Computed values

transition state of the gas-phase protolysis Ir(hfac)(CO)2 + HI → IrI(CO)2 + Hhfac, singlet path, step 2 of 2; Hhfac: hexafluoroacetylacetone (enol), hfac: hexafluoroacetylacetonate by ωB97X-D3(BJ) -> r_H–O (bond formed during the reaction) 1.88 Å, Mayer bond index of the H-O bond that the reaction creates 0.03